First-principles data

HSE06 on r2SCAN geometries gives a Ga atom (bonded to 6 O; 3.91 Å from the defect) at an O vacancy (charge +2; the missing O was bonded to 3 Ga; nearest metals Ga at 1.6 Å, Ga at 2.1 Å, Ga at 2.2 Å, Ga at 3.1 Å and Ga at 3.3 Å) in amorphous Ga₂O₃ (remark: such values missed their lab check; a learned potential made the glass; includes a lasting rearrangement of the glass) a quadrupole coupling C_Q of ⁷¹Ga of -11.8 MHz.